First-principles data

Calculations on Hf_In point defect close to the interface of amorphous HfO2 on amorphous In2O3 (3.0 Å deep in a-In2O3, measured from interface 1) with hybrid DFT (HSE06) (remark: one site in one model; a metastable level; the glass itself may hold the carrier; this method missed its lab check) yield a (+2/+1) charge transition level above the VBM of amorphous In2O3 of 0.51 eV.